Formula	Case	Theory	Remark	Result
phosphosilicate glass (PSG) with P:Si = 1:8 (Si32P4O74 model)	reaction Si-O + HF → Si-F + H-O of one molecule with one Si-O bond, for one representative 1.6 Å Si–O bond, attacked Si coordinated by 4 O, leaving O by 2 Si, Si–O–Si angle 156°	PBE0-D3(BJ) on r²SCAN+rVV10 geometries	the glass is a bond-switching model	calculated gamma-point energy gap of the simulation cell before exposure to the molecule 7.79 eV; calculated Γ-point electronic gap of the cell in the initial state (molecule in place, not yet reacted) 7.82 eV; calculated HOMO–LUMO gap of the transition-state cell at Γ 7.75 eV; calculated product-state energy gap of the cell at the Gamma point 7.73 eV
non-crystalline In–Ga–Zn oxide with [In]:[Ga]:[Zn] = 1:4:1	O atom (bonded to 2 In and 1 Ga; 3.01 Å from the defect) at an O vacancy holding one H (charge +1; as H on metal; the missing O was bonded to 1 In and 2 Ga; nearest metals Zn at 2.0 Å, In at 2.3 Å, Ga at 2.7 Å, Ga at 3.1 Å and Ga at 3.4 Å)	LAK on r²SCAN geometries	such values missed their lab check; a learned potential made the glass; includes a lasting rearrangement of the glass	C_Q (e²qQ/h) of ¹⁷O 5.10 MHz